Simulation summary

Crystal  Symmetry  Method  Result
LiSc$_{2}$NiC$_{4}$  Immm, No. 71  DFT (r2SCAN)  lowest optical phonon frequency 207 cm^-1; maximum zone-center phonon frequency without the nonanalytic correction 1370 cm^-1; RMS phonon frequency 524 cm^-1
NaAlBr4  Cmcm  r²SCAN+rVV10  lowest optical phonon frequency 14 cm^-1; highest zone-centre vibrational frequency including the LO shift 440 cm^-1; ν(Na) for oscillation in unison with its own images 107 cm^-1
VO2(ClO2)  P1  r²SCAN+rVV10  lowest optical phonon frequency 105 cm^-1; highest zone-centre vibrational frequency including the LO shift 1029 cm^-1; total width of the hyperbolic bands 635 cm^-1; lowest IR-active phonon frequency 105 cm^-1
Ti2O3(C2O4)  C2/m  r²SCAN+rVV10  lowest optical phonon frequency 146 cm^-1; highest zone-centre vibrational frequency including the LO shift 1797 cm^-1; total width of the hyperbolic bands 755 cm^-1; lowest IR-active phonon frequency 146 cm^-1
cubic CsPbCl3  Pm-3m  r²SCAN+rVV10  lowest optical phonon frequency 20 cm^-1; frequency of the highest phonon mode 241 cm^-1
LiInGe$_{2}$Se$_{4}$  C2/m, No. 12  r²SCAN+rVV10  lowest optical phonon frequency 37 cm^-1; highest zone-centre vibrational frequency including the LO shift 258 cm^-1
K$_{3}$TlF$_{4}$  Pm$\bar{3}$m, No. 221  DFT (r2SCAN)  lowest optical phonon frequency -38 cm^-1
silver dicyanamide  Cmcm, No. 63  r²SCAN+rVV10  lowest optical phonon frequency 13 cm^-1; highest zone-centre vibrational frequency including the LO shift 2389 cm^-1; total width of the hyperbolic bands 202 cm^-1